Q: What does HSE06+D3 give for C₁₀H₄Cl₂N₄Te₄ (No. 14)?
A: The average first-shell bond length around the Te site is 2.097 angstrom.

Task: estimate the r2SCAN-L result for TiW (No. 123) (remark: doubtful: it includes the strain energy of another functional's geometry).
Answer: energy difference ΔE with respect to the Fd3̄m ordered configuration 127.9 meV atom⁻¹

Q: What does PBEsol give for Ta₂GaC MAX phase?
A: The volume is 14.0 Å^3/atom.

Q: What does r2SCAN+D3(BJ) give for InAl₅P₂As₄ (No. 156)?
A: The CBM effective mass is 0.35 m_0.

Q: What does PET-OMat-S (machine-learned potential) give for Cs₂AuAs (No. 63)?
A: The lowest zone-center optical phonon frequency (negative if imaginary) is 18.52 cm-1.

Task: estimate the PBEsol result for SrMoO4 (I41/a) (at 16 GPa) (remark: doubtful).
Answer: m_h* (harmonic average over directions) 2.713 m_0

Task: estimate the LDA result for KUCuSe₃ (No. 63).
Answer: volume 24.1 Å^3/atom

Task: estimate the PBEsol result for YCr₂Ga₂ (No. 139).
Answer: unit-cell parameter a 3.793 angstrom, c-axis length 11.69 angstrom, mass density 6.564 g/cc and nearest-neighbor distance averaged over all atoms 2.600 angstrom

Q: What does MACE-MPA-0 (machine-learned potential) give for MnFe₂B₄ (No. 71)?
A: The K_0 is 251 GPa.

Q: What does PET-OMAD-S (machine-learned potential) give for zinc tin arsenide (No. 40)?
A: The transverse acoustic velocity v_T in polycrystalline form is 2.262 km s⁻¹ and the Debye temperature (elastic) is 256.7 K.
As measured, ZnSnAs2 (I-42d) has a transverse speed of sound of 2.49 km/s. As measured, ZnSnAs2 (chalcopyrite, I-42d) has a Debye temperature of 271 K.

Q: What does r2SCAN give for RhCo₇ (No. 187) (+1.2% biaxial strain in the (11-20) plane)?
A: The D(E) averaged from about 0.2 eV below to about 0.2 eV above E_F is 0.792 states/eV per atom, the spin polarization near E_F is -64.65 %, the maximum local spin moment is 1.949 μB, the energy difference ΔE with respect to the unstrained lattice is 3.193 meV atom⁻¹ and the avg. in-plane stress (+ = tension) is 3.813 GPa.

Q: What does PBEsol give for La₃FeO₆ (No. 36) (spins alternating (001) planes)?
A: The mass density is 6.126 g/cc and the nearest-neighbor distance averaged over all atoms is 2.114 angstrom.

Q: What does r2SCAN give for In₂GaPAs₂ (No. 6) (remark: doubtful: the gap is so narrow that the bands may be inverted)?
A: The CBM effective mass is 0.03 m_0.

Q: What does DD-PBE0 give for Ge₂Sn₃ZnO₆ (No. 99) (at 0.5 GPa)?
A: The calculated lowest direct bandgap is 1.768 eV.

Task: estimate the MS2 result for cesium hexafluoroiodate(V) (No. 166).
Answer: calculated electronic band gap 4.03 eV

Task: estimate the r2SCAN result for Ba3RhC3N3 (P63/m) (+1.6% uniaxial strain along [11-20]).
Answer: CBM effective mass 0.73 m_0

Task: estimate the r2SCAN result for Co₂NiIr₂Al₅ (No. 2) (C2/m order).
Answer: mass density 9.275 g/cc and nearest-neighbor distance averaged over all atoms 2.492 angstrom

Task: estimate the r2SCAN+D3(BJ) result for BiPOS2 (P4/nmm) (at 3 GPa).
Answer: unit-cell parameter a 3.690 angstrom, c-axis length 12.71 angstrom, mass density 6.144 g/cc, nearest-neighbor distance averaged over all atoms 2.259 angstrom, shortest S–neighbor distance in the first coordination shell 2.062 angstrom and d_max from S to its first coordination shell 2.616 angstrom

Task: estimate the PET-MAD-S 1.6 (machine-learned potential) result for In₃BNAs₃ (No. 8).
Answer: enthalpy of formation 0.00 eV atom⁻¹

Task: estimate the PBEsol result for Ta₅C₃Sb₂ (No. 166).
Answer: D(E) averaged from about 0.2 eV below to about 0.2 eV above E_F 0.540 states/eV per atom

Task: estimate the r2SCAN result for Ni₁₂AlP₃ (No. 123).
Answer: unit-cell parameter a 3.473 angstrom, c-axis length 13.89 angstrom, mass density 8.171 g/cc, nearest-neighbor distance averaged over all atoms 2.406 angstrom, shortest P–neighbor distance in the first coordination shell 2.362 angstrom and d_max from P to its first coordination shell 2.511 angstrom

Q: What does LDA give for Co₂PtPd (No. 123) (+1% uniaxial strain along [001])?
A: The D(E) averaged from about 0.2 eV below to about 0.2 eV above E_F is 1.145 states/eV per atom, the spin polarization near E_F is -65.88 %, the maximum local spin moment is 1.851 μB, the magnetocrystalline anisotropy energy E_MCA (positive favors an easy axis) is 0.490 meV atom⁻¹, the E_MCA/V (easy axis positive) is 6.276 MJ/m³ and the orbital moment m_orb of the most strongly magnetic element is 0.100 μB.

Task: estimate the PBEsol result for ScPt₅P (No. 123).
Answer: D(E) averaged from about 0.2 eV below to about 0.2 eV above E_F 0.200 states/eV per atom, Hill shear modulus 85.79 GPa, Young's modulus (Voigt–Reuss–Hill average) 229.3 GPa, second-order elastic constant C11 334.2 GPa, second-order elastic constant C12 214.2 GPa and second-order elastic constant C13 157.3 GPa

Q: What does PET-OMat-S (machine-learned potential) give for InCrGaF6 (C2)?
A: The K_0 is 29 GPa.